{"compound": "a-InGaZnO4 obtained at a quenching rate of 3 K ps⁻¹", "system": "O atom (bonded to 1 In, 1 Ga and 1 Zn at 1.87 to 2.15 Å), defect-free, quenched sample 3", "method": "r2SCAN meta-GGA", "remark": "such values missed their lab check; a learned potential made the glass", "C_Q(¹⁷O) [MHz]": 5.33, "EFG asymmetry parameter η": 0.45}